[r2SCAN meta-GGA] K2Ba9Sn3O4 (010) surface [Cmmm, No. 65] (remark: on (010), with the saddle 0.57 eV below the gas): energy barrier for dissociating gaseous NH3 on the surface (r²SCAN) = 0.00 eV
[GGA-PBEsol] ditantalum carbide (10-11) surface [P63mc, No. 186]: surface energy = 3.27 J m-2
[HSE06 hybrid DFT] NaLiCuPO4 [C2221]: theoretical band gap Eg = 3.61 eV
[r²SCAN+rVV10] Cd2Sb4SiBr8 [P3m1, No. 156]: modulus of rigidity (G) = 8 GPa, E-modulus = 21 GPa